Calculated properties

Compound  System  Functional  Remark  Result
CH3CH2OH on Ir(111) with 11.6 preadsorbed F atoms per nm²  slab cell with a surface area of 1.03 nm²  r2SCAN+rVV10//rev-vdW-DF2  the same calculation in rev-vdW-DF2 missed its lab check on clean surfaces  ΔE_ads (negative for stable adsorption) -2.54 eV; change in adsorption energy relative to the clean surface (positive = weaker binding) -1.54 eV
acetylacetone (enol) adsorbed on β-Si3N4(0001) with 6.0 F and 6.0 NH per nm²  associative (non-dissociative) adsorption at 0.67 nm⁻²  rev-vdW-DF2//r2SCAN+rVV10  not checked against measurements  binding energy to the surface (negative if bound) -0.49 eV